DFT results

At the PBEsol on HSE06 geometries level, the Ti_B defect in cubic boron nitride in F-43m, cubic (charge 0, spin 1/2, about D2d symmetry, nucleus: N with 3 B at 1.52 to 1.53 Å and 1 Ti at 1.85 Å, 1.85 Å from the atom with the most spin, mean of 4 alike) shows an isotropic ¹⁴N hyperfine coupling a of -3.26 MHz, an axial ¹⁴N hyperfine coupling b (A∥ = a + 2b) of 0.54 MHz, a quadrupole coupling eQVzz/h of ¹⁴N of -2.54 MHz and a net spin on the atom (in its Voronoi cell) of 0.018 electrons.

At the PBEsol on HSE06 geometries level, C on N's site next to Ge on Al's site in wurtzite AlN in P63mc (charge -1, spin 1/2, about Cs symmetry, nucleus: N with 3 Al at 1.85 to 1.87 Å and 1 Ge at 2.02 Å, 2.02 Å from the atom with the most spin, mean of 2 alike) (remark: this charge is never the stable one) shows an isotropic ¹⁴N hyperfine coupling a of 63.7 MHz, an axial ¹⁴N hyperfine coupling b (A∥ = a + 2b) of 5.04 MHz, a quadrupole coupling eQVzz/h of ¹⁴N of 1.37 MHz and a net spin on the atom (in its Voronoi cell) of 0.123 electrons.

At the r²SCAN on HSE06 geometries level, the (Zn_Ga–Mg_Ga) defect complex in hexagonal gallium nitride (charge -1, spin 1/2, about C1 symmetry, nucleus: N with 2 Ga at 1.92 to 1.93 Å, 1 Zn at 2.06 Å and 1 Mg at 2.10 Å, with the most spin) (remark: in a test radical the isotropic part was over 25% off the all-electron value) shows an isotropic ¹⁴N hyperfine coupling a of 30.2 MHz and an axial ¹⁴N hyperfine coupling b (A∥ = a + 2b) of 22.8 MHz.

At the DD-PBE0 on HSE06 geometries level, the (V_N–Hf_Si) defect complex in β-silicon nitride (charge 0, spin 1/2, on the N site with 3 Si at a mean 1.73 Å, about Cs symmetry, nucleus: N with 3 Si at 1.72 to 1.73 Å, 3.82 Å from the atom with the most spin, mean of 2 alike) shows an isotropic ¹⁴N hyperfine coupling a of 4.46 MHz, an axial ¹⁴N hyperfine coupling b (A∥ = a + 2b) of 0.86 MHz, a quadrupole coupling eQVzz/h of ¹⁴N of -2.27 MHz and a net spin on the atom (in its Voronoi cell) of 0.014 electrons.

According to PBEsol on HSE06 geometries, the (P_Si–Al_Si) defect complex in sinoite (disilicon dinitride oxide) (charge +1, spin 1/2, about C1 symmetry, nucleus: N with 2 Si at 1.69 to 1.71 Å and 1 Al at 1.80 Å, 2.88 Å from the atom with the most spin) has an isotropic ¹⁴N hyperfine coupling a of 5.33 MHz, an axial ¹⁴N hyperfine coupling b (A∥ = a + 2b) of 4.94 MHz, a quadrupole coupling eQVzz/h of ¹⁴N of -0.82 MHz and a net spin on the atom (in its Voronoi cell) of 0.103 electrons.

According to r²SCAN on HSE06 geometries, the (W_Hf–N_O) defect complex in HZO in Pc, monoclinic (polar orthorhombic phase, Hf and Zr in alternate (001) planes, charge -1, spin 1, on the O site with 2 Hf and 2 Zr at a mean 2.19 Å, about C1 symmetry, nucleus: N with 1 W at 2.05 Å, 2 Zr at 2.09 to 2.18 Å and 1 Hf at 2.19 Å, part of the defect, 2.05 Å from the atom with the most spin) (remark: in a test radical the isotropic part was over 25% off the all-electron value) has an isotropic ¹⁴N hyperfine coupling a of 0.24 MHz and an axial ¹⁴N hyperfine coupling b (A∥ = a + 2b) of -0.96 MHz.